{"formula": "hcp Cd", "case": "-0.8% [0001] uniaxial strain", "xc": "DFT-PBEsol", "remark": "doubtful: the k-mesh, or the interpolation on it, may be too coarse", "energy relative to the unstrained structure [meV per atom]": 0.439, "longitudinal stress in uniaxial tension (+) or compression (−) [GPa]": -0.495}
{"formula": "Sc2GaN3", "sg": "P-3m1", "case": "on the lattice of Sc2InN3", "xc": "DFT-PBEsol", "calculated E_gap [eV]": 0.79}
{"formula": "alpha-quartz SiO2", "sg": "P3121", "xc": "BKS (force field)", "relative energy (rutile phase = 0) [meV per atom]": 50.71}
{"formula": "CsAu", "sg": "Pm-3m", "case": "-1% biaxial strain in the (001) plane", "xc": "rSCAN", "calculated minimum direct energy gap [eV]": 1.729}